First-principles data

* MgO(100) (initially clean) + 2.8 HBr(ads) per nm², A = 1.41 nm² per surface cell: r2SCAN+rVV10 (remark: a rebuilt layer, which a real surface needn't reach) q_H from Bader charge analysis, averaged over added H with 1 O in the first coordination shell 0.58 e, average H-O distance for added H with 1 bonded O neighbors 0.981 Å
* surface reaction NH* + O* → OH* + N* on the Ru(10-11) surface: harmonic transition-state theory on RPBE//rev-vdW-DF2 lg(kf/s⁻¹) at 200 °C, site-normalised, unit coverages -1.1, lg(kf/s⁻¹) at 300 °C, site-normalised, unit coverages 1.3, lg(kf/s⁻¹) at 400 °C, site-normalised, unit coverages 3.1, lg(k_rev/s⁻¹) at 300 °C, site-normalised, unit coverages 5.7
* alpha-SnO (P4/nmm), O vacancy defect (VO), charge state 0: DFT-r2SCAN (remark: the vacancy's electrons may be shared out unevenly) mean Bader charge per atom for 4 Sn atoms lying 2.2 Å from the defect center 0.99 e, mean Bader charge per atom for 4 O atoms lying 2.7 Å from the defect center -1.32 e, mean Bader charge per atom for 4 O atoms lying 3.8 Å from the defect center -1.31 e, mean Bader charge per atom for 4 Sn atoms lying 4.3 Å from the defect center 1.32 e
* amorphous InGaZnO_x (In/Ga/Zn molar ratio 3/1/2), O atom (bonded to 4 In; 2.67 Å from the defect) at an O vacancy (charge +2; the missing O was bonded to 2 In and 2 Zn; nearest metals Zn at 1.9 Å, In at 2.2 Å, In at 2.3 Å, Zn at 2.5 Å and In at 3.6 Å): DFT-r2SCAN (remark: not checked against measurements; a learned potential made the glass; without the cell's charged background, about 0.2 eV higher per unit of positive charge; with the core hole its sign may differ) O 1s binding energy shift in the initial-state approximation, relative to the O mean in the pristine film 0.20 eV, O 1s BE shift (initial state only, same atom, defective minus pristine) 0.50 eV
* silanol-terminated alpha-cristobalite SiO2 (101) surface, 4.9 OH nm⁻², all single silanols, etch step (*O)3Si(OH) + HI(g) → (*O)3SiI + H2O(g) (HI replacing OH), A = 1.63 nm² per surface cell: RPBE//r2SCAN+rVV10 (remark: r2SCAN+rVV10 missed its lab check on barriers) reaction barrier with respect to the adsorbed reactant 1.15 eV, ETS relative to the separated reactants 1.15 eV, transition-state energy relative to the adsorbed products 1.01 eV
* NH2 adsorbed on Rh(111) precovered with 1.9 acac per nm², 1.57 nm² cell, acac: acetylacetonate: rev-vdW-DF2 (remark: this method missed its lab check on clean surfaces; the clean surface's cell may differ in width) adsorption energy penalty vs. the clean surface (positive = weaker binding) -0.04 eV
* the gas-phase dissociative ionization e⁻ + CHF2I → CHFI + F⁺ + 2 e⁻: PBE0-D3(BJ)//ωB97X-D3(BJ) thermochemical threshold at 0 K 22.27 eV
* clean (110) surface of tungsten, H2 adsorbed on a full inhibitor layer of hexafluoroacetylacetone (enol) (bound by Hhfac → C5HO2F6* + ½ H2; 2.0 per nm²), lateral cell area 1.48 nm², under 10 Pa of gas: transition-state theory on r2SCAN+rVV10 (remark: this method missed its lab check on layers' densities and losses; the adsorbed molecule has a nearly broken bond) lg θeq for molecular adsorption at 250 °C, with no reactions considered -4.1
* dissociation of adsorbed (CH3)2NNH2 into adsorbed CH3N(CH2)NH2 and H on CH2CHCHCH2-precovered Mo(110) (1.8 CH2CHCHCH2 per nm²), lateral cell area: 1.12 nm²: harmonic transition-state theory on RPBE//rev-vdW-DF2 (remark: any barrier to entering the layer is left out; may be too fast, as any rise to the separated fragments isn't counted) log10 of the reactive sticking coefficient at 300 °C, neglecting site blocking by the layer -8.0
* gaseous CuCp2, name: bis(cyclopentadienyl)copper: ωB97M-V without VV10//ωB97X-D3(BJ) (remark: not checked against measurements) static electronic polarizability (αxx + αyy + αzz)/3 22.1 Å³
* pristine monoclinic HfO2(-111), etch step CH3Cl(g) → CH3 (on 1 O) + Cl (on 1 Hf) (CH3Cl breaking its C-Cl bond), A = 1.31 nm² per surface cell: r2SCAN+rVV10 (remark: not checked against measurements) reaction barrier with respect to the adsorbed reactant 1.28 eV, ETS relative to the separated reactants 0.46 eV, transition-state energy relative to the final state, ETS − EFS 2.39 eV, Ea,overall (largest rise from any state to a later one) 1.28 eV
* Al3Ta (I4/mmm), Ta vacancy defect (VTa), TiAl3 prototype, Pearson symbol tI8: PBEsol + dilute-defect thermodynamics (remark: not checked against measurements) low-temperature effective formation energy at exact stoichiometry 1.29 eV